Computed values

DD-PBE0 on HSE06 geometries run on GaN, Be substitutional on Ga, charge 0, spin 1/2, about C3v symmetry, nucleus: N with 1 Be at 1.71 Å and 3 Ga at 1.95 to 1.97 Å, 3.31 Å from the atom with the most spin, mean of 3 alike finished: isotropic ¹⁴N hyperfine coupling a = 1.24 MHz, axial ¹⁴N hyperfine coupling b (A∥ = a + 2b) = 1.17 MHz, quadrupole coupling eQVzz/h of ¹⁴N = -0.88 MHz, net spin on the atom (in its Voronoi cell) = 0.019 electrons
PBEsol on HSE06 geometries run on AlN, Li–Ca complex (Li_Al–Ca_Al), charge 0, spin 1/2, about C1 symmetry, nucleus: N with 1 N at 1.39 Å, 2 Al at 1.95 to 1.96 Å and 1 Li at 1.96 Å, 1.39 Å from the atom with the most spin finished: isotropic ¹⁴N hyperfine coupling a = 7.88 MHz, axial ¹⁴N hyperfine coupling b (A∥ = a + 2b) = 18.6 MHz, quadrupole coupling eQVzz/h of ¹⁴N = -4.05 MHz, net spin on the atom (in its Voronoi cell) = 0.363 electrons
DD-PBE0 on HSE06 geometries run on h-BN in No. 194, N–N complex (N_B–N_B), at the measured lattice, charge -1, spin 1/2, about C1 symmetry, nucleus: N with 3 N at 1.40 to 1.46 Å, part of the defect, 2.74 Å from the atom with the most spin (remark: a lower, rearranged state exists) finished: isotropic ¹⁴N hyperfine coupling a = 8.88 MHz, axial ¹⁴N hyperfine coupling b (A∥ = a + 2b) = 0.40 MHz, quadrupole coupling eQVzz/h of ¹⁴N = -8.16 MHz, net spin on the atom (in its Voronoi cell) = 0.006 electrons